{"formula": "dissociative electron ionisation of an isolated MoSCl₄ molecule giving neutral MoSCl₃, Cl⁺ and 2 outgoing electrons", "xc": "CCSD(T)//ωB97X-D3(BJ)", "remark": "not checked against measurements; some of this molecule's thresholds have a large triples correction", "thermochemical threshold at 0 K [eV]": 15.06}
{"formula": "bare Cu(111) slab", "case": "reaction [C5H7O2]* + Hf(MeCp)2Me(OMe) → Me* + [C5H7O2]Hf(MeCp)2(OMe)* (Hf(MeCp)2Me(OMe) = methoxo(methyl)bis(methylcyclopentadienyl)hafnium) at a full inhibitor layer of acetylacetone (enol) (bound by Hacac → C5H7O2* + ½ H2; 2.7 per nm²), 1.48 nm² supercell", "xc": "optB88-vdW//r2SCAN+rVV10", "remark": "not checked against measurements; from a constrained structure, not a true saddle; the true top may be higher", "transition-state energy referenced to the reactants at infinite separation [eV]": 0.19, "activation barrier from the adsorbed state [eV]": 1.02}
{"formula": "oxygen vacancy in amorphous mixed In–Zn oxide, metal ratio In:Zn = 1:2", "case": "EF at the CBM, referenced to ½O₂", "xc": "DD-PBE0", "remark": "a learned potential made the glass; not checked against measurements; some of its traps are shallow in r2SCAN, and may ionise in a larger cell", "formation energy spread (1σ) over sites at charge 0 [eV]": 0.34}
{"formula": "Mo(110) slab with a p(2×1) array of O adatoms in threefold-coordinated hollows (½ monolayer)", "case": "C atom (bonded to 2 H, C and Zn, and to Mo of the surface) of intact adsorbed ZnEt2, surface coverage 0.89 nm⁻²", "xc": "r2SCAN ΔSCF on r2SCAN+rVV10 geometries", "remark": "its lab check passed, but had no case like this; at best metastable, as a reacted form is lower", "C 1s core-level binding energy relative to EF (calibrated against one experimental peak) [eV]": 283.29}
{"formula": "bare Ru(0001)", "case": "reaction SiMe3* → SiMe2* + Me* (further dissociation; following SiMe3(NMe2) → SiMe3* + NMe2*; the grafted Si is bonded to three Ru of the surface), 1.01 nm² cell", "xc": "RPBE//r2SCAN+rVV10", "remark": "not checked against measurements", "reaction energy, E(products) − E(reactants) [eV]": -0.06, "ΔE_rxn, product at the best site found [eV]": -0.12}
{"formula": "Hacac adsorbed on Si-terminated CoSi2(111)", "case": "Hacac: acetylacetone (enol)", "xc": "rev-vdW-DF2", "smallest bond length between C of the adsorbate and Co of the surface [angstrom]": 2.10, "smallest bond length between C of the adsorbate and Si of the surface [angstrom]": 2.16, "smallest bond length between O of the adsorbate and Si of the surface [angstrom]": 1.72, "longest carbon-carbon bond length in the adsorbate [angstrom]": 1.52, "maximum C–O bond distance in the adsorbate [angstrom]": 1.48}
{"formula": "gas-phase dissociative ionization e⁻ + GaMe2(O2CH) → GaMe2⁺ + O2CH + 2 e⁻", "xc": "B2GP-PLYP-D3(BJ)//ωB97X-D3(BJ)", "remark": "not checked against measurements", "thermochemical threshold at 0 K [eV]": 11.13}
{"formula": "gas-phase dissociative ionization e⁻ + Mg(NEt2)(OH) → Mg(NEt2) + OH⁺ + 2 e⁻", "xc": "ωB97M-V//ωB97X-D3(BJ)", "remark": "not checked against measurements", "thermochemical threshold at 0 K [eV]": 17.77}
{"formula": "zirconium nitride", "sg": "Fm3̄m, cubic", "case": "random substitution of nitrogen by oxygen, 2.9 defects per 100 lattice sites, i.e. 6% of the N sublattice", "xc": "PBEsol", "minimum interatomic distance r_min for O-O pairs [angstrom]": 3.16, "closest O···N contact [angstrom]": 3.17, "closest O···Zr contact [angstrom]": 2.27, "minimum interatomic distance r_min for N-N pairs [angstrom]": 3.19, "closest N···Zr contact [angstrom]": 2.20, "minimum interatomic distance r_min for Zr-Zr pairs [angstrom]": 3.11}
{"formula": "third intermediate in the aqueous cleavage of the In-O bond of In(OH)2(H2O)-OZn(OH)(H2O)2 (a cluster model of an oxide of In, Ga, Zn or Sn, such as IGZO or ITO) by HF2⁻", "case": "3 further explicit waters, etchant at 1 mol/L, a path on which the metal first binds the new group; at this point: with the bond whole and a new group other than water on the metal", "xc": "ωB97M-V/SMD//B3LYP-D4", "In(central)–O(leaving) Wiberg index": 0.19, "partial charge on the central In from IAO population analysis [e]": 1.58, "intrinsic atomic orbital (IAO) charge of the departing oxygen [e]": -0.80}
{"formula": "amorphous ternary oxide containing indium and zinc in a mole ratio of 1 to 1", "case": "Zn atom (bonded to 4 O; 3.35 Å from the defect) at an O vacancy holding two H (charge 0; as two H on metals; the missing O was bonded to 4 In; nearest metals In at 2.1 Å, In at 2.1 Å, In at 2.3 Å, In at 2.5 Å and In at 3.5 Å)", "xc": "r2SCAN", "remark": "not checked against measurements; a learned potential made the glass; includes a lasting rearrangement of the glass; with the core hole its sign may differ", "ΔEB(Zn 1s, initial state) with respect to the pristine-film Zn average [eV]": -0.09, "ΔEB(Zn 1s, initial state) with respect to the same site in the defect-free cell [eV]": 0.00}
{"formula": "tetragonal-phase ZrO₂ with space group P42/nmc", "case": "pinned to the (011) surface mesh of the polar phase at -1% biaxial strain, own lowest-energy film orientation", "xc": "PBEsol", "remark": "not checked against measurements", "average high-frequency dielectric constant ε∞": 5.57}
{"formula": "amorphous ternary oxide containing indium and gallium in a mole ratio of 1 to 1", "case": "O atom (bonded to 2 In and 1 Ga; to 3 In and 1 Ga without the defect; 3.62 Å from the defect) at interstitial H (charge +1; as a hydroxyl; nearest metals Ga at 2.4 Å, In at 2.7 Å, In at 2.8 Å, Ga at 3.1 Å and Ga at 3.3 Å)", "xc": "r2SCAN", "remark": "not checked against measurements; a learned potential made the glass; without the cell's charged background, about 0.2 eV higher per unit of positive charge; with the core hole its sign may differ", "ΔEB(O 1s, initial state) with respect to the pristine-film O average [eV]": -0.58, "ΔEB(O 1s, initial state) with respect to the same site in the defect-free cell [eV]": -0.34}
{"formula": "beta-silicon nitride", "sg": "P6₃/m, hexagonal", "case": "complex of a silicon vacancy and an interstitial oxygen atom, charge +3, C1 symmetry, atom: the defect's O, with 2 N as neighbours", "xc": "r2SCAN", "bond angle θ(N-O-N) [deg]": 107}
{"formula": "amorphous SiO₂ slab bearing 4.1 OH per square nanometer of surface", "case": "band of the Hf-N stretch of N bonded to two C and Hf (mixed with the rock of CH3 bonded to N; the 2nd highest in wavenumber of 3 such; one mode per cell) at the reacting site after the step O-H* + Hf(NEtMe)4 → O-Hf(NEtMe)3* + HNEtMe, cell area 1.5 nm²", "xc": "r2SCAN+rVV10", "remark": "such values missed their lab check in r2SCAN+rVV10; one small patch, and a learned potential made the glass; the product may have lower forms", "harmonic frequency [cm⁻¹]": 534, "harmonic wavenumber after deuteration (H → D) [cm⁻¹]": 481}
{"formula": "the reaction CHNH2* → NH2* + CH* on Al/Co-terminated CoAl(110)", "xc": "RPBE//rev-vdW-DF2", "transition-state energy relative to the adsorbed reactant [eV]": 0.49}
{"formula": "isolated system of one neutral phosphorus atom and one neutral cadmium atom", "case": "lowest-energy state found, separate α and β spatial orbitals", "xc": "scalar-relativistic MP2", "remark": "unlike r2SCAN's", "excess of α over β electrons at an interatomic distance of 2.2 Å": 1}
{"formula": "2H-WS₂ (P63/mmc) substitutionally doped with phosphorus to 7.7×10²⁰ cm⁻³ (2.08% of the sulfur sites)", "case": "layered bulk crystal, periodic neutral dopants, pristine r2SCAN+rVV10 cell, no SOC", "xc": "HSE06 on r2SCAN+rVV10 geometries", "remark": "not checked against measurements", "doped-to-undoped band velocity ratio at the Fermi surface, corrected for supercell band folding": 0.99, "fraction of spectral weight remaining in the unfolded band at the Fermi surface (FS) [%]": 84, "phosphorus admixture in the band at the Fermi energy [%]": 6.2, "contribution of the replaced host atom to the band at the Fermi surface before doping [%]": 0.7}
{"formula": "an extra Ga atom in phosphosilicate glass with one P to eight Si", "case": "charge +3, mean over cells' lowest sites", "xc": "r2SCAN", "remark": "this method missed its lab check; the glass is a bond-switching model", "dNN of Ga [angstrom]": 1.78}
{"formula": "free-standing hexagonal BN monolayer with one N atom replaced by Cu", "xc": "dielectric-dependent range-separated hybrid r2SCAN", "remark": "such values missed their lab check", "E(+2/+1) - E_VBM [eV]": 0.49, "vacuum-referenced (+2/+1) charge transition level [eV]": -7.36, "E(+1/0) - E_VBM [eV]": 2.85, "vacuum-referenced (+1/0) charge transition level [eV]": -4.99, "E(0/-1) - E_VBM [eV]": 6.26, "vacuum-referenced (0/-1) charge transition level [eV]": -1.58}
{"formula": "interstitial H near the interface of pseudomorphic Si₀.₅Ge₀.₅ on Si(001)", "case": "4.2 Å deep in Si₀.₅Ge₀.₅ from interface 1, bonded to 2 Si in the +1 charge state and to 1 Si in the -1 state", "xc": "TASK", "remark": "one site in one model; shallow levels aren't counted", "energetically favoured charge state with EF at the top of the Si₀.₅Ge₀.₅ valence band [e]": 1, "favored charge state under n-type-limit conditions, EF = EC of Si₀.₅Ge₀.₅ [e]": -1}
{"formula": "lanthanum oxide", "sg": "P3̄m1, trigonal", "case": "A-type structure, in shear on (11-20) along [0001], other stresses relaxed", "xc": "r2SCAN", "remark": "the indices depend on the axes' setting, which may be turned 180° about c from the usual one", "normal strain εn across the shear plane at γ = 21% [%]": 3.0, "normal strain εn across the shear plane at γ = 24.5% [%]": 3.7, "normal strain εn across the shear plane at γ = 28% [%]": 4.2, "normal strain εn across the shear plane at γ = 31.5% [%]": 4.8, "normal strain εn across the shear plane at γ = 35% [%]": 5.8, "normal strain εn across the shear plane at γ = 36.8% [%]": 6.4}
{"formula": "monoclinic (P21/c) ZrO2 with La on 12.5% of the cation sites and compensating vacancies on 3.12% of the O sites, with the dopants clustered on neighbouring sites", "case": "no applied stress or strain, modeled with a Zr₂₈La₄O₆₂ cell", "xc": "r2SCAN+rVV10", "remark": "a more distorted form of the stress-free monoclinic phase is lower", "effective CN of La": 6.3, "mean bond length of lanthanum atoms [angstrom]": 2.403, "effective CN of Zr": 6.3, "mean bond length of zirconium atoms [angstrom]": 2.132, "effective CN of O": 3.2, "mean bond length of oxygen atoms [angstrom]": 2.146}
{"formula": "gas-phase dissociative ionization e⁻ + Ta(NtBu)(NEtMe) → Ta(NEtMe)⁺ (rearranged) + NtBu + 2 e⁻", "xc": "B2GP-PLYP-D3(BJ)//ωB97X-D3(BJ)", "remark": "not checked against measurements; a ground state's spin is unsure", "thermochemical threshold at 0 K [eV]": 12.71}
{"formula": "Sn-doped anatase TiO₂ (1 Sn replacing Ti per 8 f.u.)", "case": "biaxially strained (001) film, ε = -2%, space group P4̄2m", "xc": "PBEsol", "remark": "not checked against measurements", "energy of the strained cell relative to the stress-free cell [meV per formula unit]": 23.3, "mean of the two in-plane principal stresses (tension taken as positive) [GPa]": -5.3}
{"formula": "hydroxylated m-HfO₂(1̄11) with 2.3 terminal and 2.3 bridging OH groups per nm²", "case": "band of the bend of OH bonded to two Hf (mixed with the rock of CH3 bonded to Si; the lower in wavenumber of 2 such; one mode per cell) at the reacting site after the step O-H* + SiMe3Cl → O-SiMe3* + HCl, cell area 1.3 nm²", "xc": "rev-vdW-DF2", "remark": "not checked against measurements; the product may have lower forms", "infrared intensity I⊥ (per cell, field perpendicular to the surface plane) [km/mol]": 1.8}
{"formula": "peroxide defect formed by hole self-trapping (charge state +2) in a-Ga₂O₃", "case": "on atoms within a few Å of an O site at the top of the valence band, originally bonded to Ga at 1.78 Å, Ga at 1.78 Å", "xc": "r2SCAN", "remark": "a learned potential made the glass; not checked against measurements, and a related check on crystals missed; a single hole may be bound too weakly; one site in one model", "effective two-electron correlation energy (U_eff) [eV]": -0.08}
{"formula": "Si(111), with one H on each top Si atom", "case": "etch step (*Si)2SiF2 + F2(g) → (*Si)SiF3 + *SiF (F2 breaking the Si-Si back bond; once the site has reacted with 1 HF), 1.15 nm² cell", "xc": "r2SCAN+rVV10", "remark": "a ligand bridges two atoms, which the equation doesn't show; other bonds change too", "ΔZPE of reaction (separated reactants → product) [eV]": 0.06}
{"formula": "InGaZnO₄ in the amorphous state", "case": "O atom (bonded to 1 In, 1 Ga and 1 Zn; 3.01 Å from the defect) at an O vacancy (charge 0; the missing O was bonded to 3 In and 1 Ga; nearest metals Ga at 1.4 Å, In at 1.9 Å, In at 2.2 Å, In at 2.6 Å and Ga at 3.4 Å)", "xc": "r2SCAN", "remark": "such values missed their lab check; a learned potential made the glass", "oxygen-17 quadrupolar coupling C_Q [MHz]": 5.91, "η (EFG)": 0.23}
{"formula": "titanium nitride", "sg": "Fm3̄m, cubic", "case": "stretched along [111] with all other stress components relaxed to a constant 8 GPa hydrostatic pressure, stress and strain in excess of their hydrostatic values", "xc": "r2SCAN", "length of the most stretched Ti–N bond at 0% tensile strain [angstrom]": 2.098, "length of the most stretched Ti–N bond at 1% tensile strain [angstrom]": 2.101, "length of the most stretched Ti–N bond at 2.5% tensile strain [angstrom]": 2.107, "length of the most stretched Ti–N bond at 5% tensile strain [angstrom]": 2.117, "length of the most stretched Ti–N bond at 7.5% tensile strain [angstrom]": 2.128, "length of the most stretched Ti–N bond at 10% tensile strain [angstrom]": 2.141}
{"formula": "YAl3N4", "sg": "Cm", "case": "interstitial B, an ordered alloy", "xc": "G0W0@r2SCAN + r2SCAN relaxation energies", "remark": "a charge may not be stable; a lower state may be missing; the host's gap may be too narrow; not converged with the cell's size; not checked against measurements", "E(-1/-2) - E_VBM [eV]": 3.86}
{"formula": "aniline adsorbed on hydroxylated α-Al2O3(0001), with 15.3 bridging OH per nm²", "case": "molecular adsorption, coverage 0.73 nm⁻²", "xc": "r2SCAN+rVV10", "min. d(H···N), H-bond with surface O-H as the donor [angstrom]": 2.02, "largest C-N bond length change upon adsorption [angstrom]": 0.010}